Calculated properties

1. Ge2CO6 (C222), on the lattice of Si2CO6: GGA-PBEsol electron effective mass 0.51 electron masses
2. GaBN2 (P-4m2): LDA electron effective mass 0.48 electron masses
3. ordered W0.25Mo0.75S2 (P-6m2), -0.75% uniaxial strain along [11-20]: PBE+D3(BJ) (remark: doubtful) electron effective mass 0.58 electron masses
4. ordered Mg0.4Zn0.6S0.8Se0.2 (R3m), +4.5% uniaxial strain along [11-20]: GGA-PBEsol electron effective mass 0.17 electron masses
5. InSbSe3 (R3m), +1.5% biaxial strain in the (0001) plane, other dimensions held: LDA electron effective mass 0.30 electron masses
6. ZrSnHf2Si4O16 (Immm): GGA-PBE electron effective mass 0.64 electron masses
7. ordered Mg0.5Hg0.5S0.75Se0.25 (P3m1): GGA-PBE (remark: doubtful: the gap is so narrow that the bands may be inverted) electron effective mass 0.08 electron masses
8. LuAlO3 (Imma), +4.5% shear strain between [100] and [010]: GGA-PBEsol electron effective mass 0.61 electron masses
9. GaAlP2 (Pmc21): GLLB-SC electron effective mass 0.32 electron masses
10. Sc5InN6 (P2/m), +1.6% biaxial strain in the (001) plane: GGA-PBE electron effective mass 0.29 electron masses
11. Ba2PbSnO6 (Fm-3m): mBJ electron effective mass 0.16 electron masses
12. CdF2 (P4_2/mnm), +2.4% biaxial strain in the (001) plane, other dimensions held: GGA-PBE electron effective mass 0.43 electron masses; vs measured: unstrained CdF2 (Fm-3m): electron mass 0.4 m_e
13. MgP2SnS6, sheet, -1.6% biaxial strain in its plane: r²SCAN electron effective mass 0.66 electron masses
14. Zn3SSe2 (P3m1), +1% uniaxial strain along [1-100]: LDA electron effective mass 0.11 electron masses
15. LaBiAl2O6 (R32): GGA-PBE electron effective mass 0.32 electron masses
16. InGa3TeSe3 (P3m1): PBE+D3 (remark: doubtful: the gap is so narrow that the bands may be inverted) electron effective mass 0.06 electron masses
17. ordered GeSe0.5Te0.5 (Pmn2_1), +3.38% shear strain between [001] and [010]: rev-vdW-DF2 (remark: doubtful: the gap is so narrow that the bands may be inverted) electron effective mass 0.28 electron masses
18. SnPtS4 (C2/m), +3% biaxial strain in the (001) plane, other dimensions held: PBE+D3(BJ) electron effective mass 0.45 electron masses
19. ordered ZnSe0.5Te0.5 (P3m1): GGA-PBEsol electron effective mass 0.09 electron masses
20. KLi2BN2 (I4/mmm): r²SCAN electron effective mass 0.49 electron masses
21. ordered Mg0.5Cd0.25Zn0.25S (Pm): GGA-PBEsol electron effective mass 0.19 electron masses
22. ordered GaSe0.5S0.5 (P6_3mc), +2% uniaxial strain along [1-100]: PBEsol+D3 (remark: doubtful) electron effective mass 0.41 electron masses
23. ordered Sc0.5In0.25Al0.25N (C2/m): GGA-PBEsol (remark: doubtful) electron effective mass 0.60 electron masses
24. Ba3CdTa2O9 (P-3m1), -0.75% biaxial strain in the (0001) plane: GGA-PBE electron effective mass 0.93 electron masses